Simulation summary

Compound, Symmetry, Theory, E_form [eV per atom], lab value
In4CaI4Br2, P4/mnc, r²SCAN+rVV10, -1.0, -
MnIrB4, Pmm2, r²SCAN+rVV10, -0.2, -
AlCu2BS4, I-42m, r2SCAN meta-GGA, -0.7, -
Rh4SrNaB4, F222, r2SCAN meta-GGA, -0.5, -
CsTi2P3O10F4, P2/c, r2SCAN meta-GGA, -2.9, -
MoHg2Te2O8, P-1, r2SCAN meta-GGA, -1.2, -
AlMgY, P-62m, DFT (PBEsol), -0.3, -
Ba2PdHg, Fm-3m, r2SCAN meta-GGA, -0.5, -
Cs2BeTiO4, F-43m, r2SCAN meta-GGA, -2.7, -
NiAs-type rhodium monotelluride, -, DFT (PBEsol), -0.3, -
TaScMg2N4, I-4m2, r2SCAN meta-GGA, -1.5, -
Cd4Ir, Im-3m, r2SCAN meta-GGA, 0.0, -
Be2HgF6, C2/c, r2SCAN meta-GGA, -2.8, -
frankdicksonite (barium fluoride), -, r²SCAN+rVV10, -4.2, "formation enthalpy -286.9 kcal/mol (single crystal, 298 K)"
IrRuSb2, P2_1/m, r2SCAN meta-GGA, -0.2, -
Ca8Pd7, Pm-3m, r2SCAN meta-GGA, -0.6, -